First-principles data

[DFT-r2SCAN] GaKO2 (Ima2): magnetic moment = 0.0 μB/atom
[r2SCAN+rVV10] Sc2VO4(AsO4) (I-4m2): magnetic moment = 0.0 μB/atom
[DFT-r2SCAN] TaSnNF4 (P4): magnetic moment = 0.0 μB/atom
[DFT-r2SCAN] Y2NbRu3 (P4/mmm): magnetic moment = 0.0 μB/atom
[r2SCAN+rVV10] Th3Zr2BBi3 (P63/mcm): magnetic moment = 0.0 μB/atom
[DFT-PBEsol] NiNbP8 (P-31c): magnetic moment = 0.0 μB/atom
[DFT-r2SCAN] CdHgRh (I4/mmm): magnetic moment = 0.0 μB/atom
[r2SCAN+rVV10] CuBaP (P213): magnetic moment = 0.0 μB/atom
[DFT-r2SCAN] Mg3Li3P2N (I-4m2): magnetic moment = 0.0 μB/atom
[r2SCAN+rVV10] Pb4SBr6 (Cm): magnetic moment = 0.0 μB/atom
[DFT-r2SCAN] ZrCa2Si3O10 (P-1): magnetic moment = 0.0 μB/atom
[r2SCAN+rVV10] AlCuI4 (P-43m): magnetic moment = 0.0 μB/atom
[r2SCAN+rVV10] BI3 (P63/mmc): magnetic moment = 0.0 μB/atom
[DFT-r2SCAN] AlInMg3Li (P4mm): magnetic moment = 0.0 μB/atom
[DFT-PBEsol] Y2LiSi2 (P4/mbm): magnetic moment = 0.0 μB/atom
[DFT-PBEsol] TaO5As (Pnma): magnetic moment = 0.0 μB/atom
[r2SCAN+rVV10] CdAgTlSe2 (P3m1): magnetic moment = 0.0 μB/atom
[r2SCAN+D3] NbS2Cl2 (C2/m): magnetic moment = 0.0 μB/atom
[DFT-r2SCAN] NaSb (P21/c): magnetic moment = 0.0 μB/atom
[DFT-r2SCAN] CuK4O2I (Cmmm): magnetic moment = 0.0 μB/atom
[DFT-r2SCAN] LiZr3Fe8 (P-4m2): magnetic moment = 1.2 μB/atom
[DFT-r2SCAN] Bi2HgSe2Cl4 (C2/m): magnetic moment = 0.0 μB/atom
[DFT-r2SCAN] CuMgDy (P-62m) (remark: 4f moments left out): magnetic moment = 0.0 μB/atom
[r2SCAN+rVV10] Ga4NiYGe2 (R-3m): magnetic moment = 0.0 μB/atom